Calculated properties

Mn at the Σ7 (111) twist grain boundary in fcc Cu, substituting on the most open Cu site, one solute atom per 1.16 nm² / DFT-r2SCAN (remark: this method missed its lab check) / segregation energy relative to a substitutional site in bulk Cu (negative = favorable segregation): -0.06 eV